DFT results

Formula; Space group; Case; Method; Remark; Result
CdNaAs; Pnma, No. 62; -; SG4; doubtful: it includes the strain energy of another functional's geometry; formation energy per atom -0.33 eV/atom
Ag4Cu; I4/mmm; -; r2SCAN meta-GGA; -; "lattice parameter a 2.862 angstrom; c-axis lattice parameter 19.68 angstrom"
VAgRb2Se4; Fddd, No. 70; (100) facet, slab thickness = 7.4 Å; r2SCAN meta-GGA; doubtful; magnetization M 0.10 μB/atom
Ga3PSb2; P3m1, No. 156; neutral Ga vacancy (next to 4 Sb), 24-atom host supercell, chemical potentials taken from the elemental phases; DFT (PBEsol); -; formation energy E_f 1.67 eV
AlNb2Zr; P4/mmm, No. 123; neutral Nb interstitial, 32-atom simulation cell; OFR2; -; DOS near EF (about ±0.4 eV) 0.797 states/eV per atom
CoAuF6; P-1, No. 2; -; HSE06 hybrid DFT; -; magnetization M 0.50 μB/atom
NiRuSrSi2; I-4m2, No. 119; -; r2SCAN meta-GGA; -; DOS near EF (about ±0.4 eV) 0.395 states/eV per atom
SnTi6Sb2; P-62m, No. 189; -; DFT (PBEsol); without LO-TO splitting; top zone-centre optical mode 315 1/cm
PtLaI; -; two-dimensional (2D) nanosheet; r2SCAN meta-GGA; -; "lattice parameter a 4.421 angstrom; geometric thickness (center to center of the outermost atoms) 8.276 angstrom"
Pt2B; P63/mmc, No. 194; Cl atom occupying a B lattice site, 1 out of 8; r2SCAN meta-GGA; -; "lattice parameter a 3.031 angstrom; c-axis lattice parameter 10.12 angstrom; average nearest-neighbor distance at the 6-coordinate dopant site 2.408 angstrom; volume change per atom 4.986 %"
Ta2Ru3Pd3; Pmmm; Zn substituting for Pd (next to 2 Pd, 6 Ru and 4 Ta), 1 in 12; DFT (PBEsol); -; substitution energy 0.22 eV
NiCo2Fe; P3m1, No. 156; -; MACE-MPA-0 (machine-learned potential); -; "C44 54.83 GPa; ν (Hill average) 0.326"